With DFT (LDA), we obtain for AlIn3Ga2N6 (P1) (remark: doubtful: it includes the strain energy of another functional's geometry) a ΔE$_{mix}$ vs. P31m AlIn$_5$N$_6$ and P31m AlGa$_5$N$_6$ of 11.70 meV per atom.